Computed values

HSE06 predicts that K3Na2AlGe2S8 (C2) has a calculated minimum direct band gap of 3.83 eV. r2SCAN+rVV10 predicts that TiCuSn (P6_3mc) has a heat of formation of -0.22 eV atom⁻¹. Boltzmann transport at a constant relaxation time (r2SCAN's bands fitted to HSE06's, with spin-orbit coupling) predicts that NaAc3GeTe3 (Pm-3m) has a p-type Fermi surface complexity factor Nv*K* at 10²⁰ cm⁻³ and 300 K of 2.2. r2SCAN+U gives Cr4Ti5GeO18 (P-1) a bulk modulus K of 214 GPa.